We ran MACE-MPA-0 (machine-learned potential) on the neutral scandium vacancy (12-fold site) in intermetallic Sc3Cu6Ga5 (C2/m, no. 12) (28-site supercell, all Δμ = 0 relative to the elemental phases) and found that its E_form is 2.48 eV.